Ca4AgPd3Zn2 (C2) by r²SCAN => density of states N(E) averaged over approximately E_F ± 0.4 eV 0.431 states/eV per atom, ΔE_mix vs. Immm Ca2Pd2Zn and Immm Ca2Ag2Zn 3.13 meV/atom
PtNiCuAl3 (P3m1, trigonal), neutral aluminum vacancy (V(Al)) (next to 6 Al, 3 Cu, 2 Ni and 3 Pt), 36-atom cell, chemical potentials of the pure elements by PET-MAD-S 1.6 (machine-learned potential) => ΔE_f 1.02 eV
Sn5PbSe8 (C2/m) by rVV10 => formation energy per atom -0.39 eV per atom
K2SBr6 (Fm-3m) by HSE => volume per atom 31.5 Å^3/atom
TaCuAl2 (P4/mmm, tetragonal), neutral aluminum on the copper site (Al(Cu)), cell size N_atoms = 32 by TASK => density of states N(E) averaged over approximately E_F ± 0.4 eV 0.236 states/eV per atom
6R-TaS2, vanadium incorporated on the tantalum sublattice (site 2 of 2), 1 out of 8 by SCAN+rVV10 => density of states N(E) averaged over approximately E_F ± 0.4 eV 0.361 states/eV per atom, DOS spin polarization near E_F -3.43 %, total magnetic moment per cell 2.388 Bohr magnetons, highest spin moment of any atom 1.636 Bohr magnetons
AgSbS2 (P-1, triclinic), cadmium incorporated on the silver sublattice (Cd(Ag)) (2-fold site), 1 out of 8 by HSE => calculated widest gap in the density of states around E_F 1.775 eV, calculated occupied-unoccupied gap 0.000 eV [measured: undoped AgSbS2 (phase not stated): band gap 1.72 eV]
HfTaTi2Se8 (Cm), neutral Se vacancy (site 4 of 8), 36-atom cell by r2SCAN+D3(BJ) => avg. 1NN radial relaxation around the defect (+ outward, − inward) 0.384 Å, maximum atomic displacement in the host lattice 0.445 Å
Ba3NbFe2O9 (P-3m1), neutral Ba vacancy (site 1 of 2), 30-atom cell, from the pure elements by r²SCAN => ΔE_f 8.53 eV
double perovskite Sr2AlTaO6 (Fm-3m, cubic), indium incorporated on the aluminum sublattice (In(Al)), 1 out of 4 by GGA-PBEsol (remark: doubtful) => calculated widest gap in the density of states around E_F 3.739 eV
CuAu-ordered CuInS2, tellurium incorporated on the sulfur sublattice (Te(S)), 1 out of 16 by HSE => calculated widest gap in the density of states around E_F 1.091 eV, calculated occupied-unoccupied gap 1.091 eV [measured: undoped CuInS2 (chalcopyrite, I-42d): band gap 1.53 eV]
MnBi2GeS6 (R3, rhombohedral), neutral manganese on the bismuth site (Mn(Bi)) (site 2 of 2), cell size N_atoms = 30 by HSE (remark: not the ground state; doubtful: the moment doesn't fit the electron count, so bands are partly filled on this k-mesh) => calculated widest gap in the density of states around E_F 0.328 eV, calculated occupied-unoccupied gap 0.000 eV, total magnetic moment per cell 16 Bohr magnetons, highest spin moment of any atom 4.465 Bohr magnetons
HfNb2CN2 (I4mm, tetragonal) by PET-OMat-S (machine-learned potential) => G_H 145.7 GPa, Young's modulus (Voigt–Reuss–Hill average) 370.0 GPa, elastic stiffness constant C11 497.7 GPa, elastic stiffness constant C12 246.4 GPa, elastic stiffness constant C13 115.9 GPa, elastic stiffness constant C33 477.5 GPa
MgTlF3 (Pm-3m), neutral Cu interstitial, 40-atom cell by revTPSS => calculated widest gap in the density of states around E_F 1.230 eV, calculated occupied-unoccupied gap 0.000 eV
mohite (Cu2SnS3), bismuth incorporated on the sulfur sublattice (Bi(S)) (site 3 of 3), 1 out of 18 by GGA-PBEsol => calculated occupied-unoccupied gap 0.000 eV
Fe3Co3Ni4 (P3m1, trigonal) by SevenNet-0 (machine-learned potential) => elastic stiffness constant C44 48.56 GPa, ν_H 0.325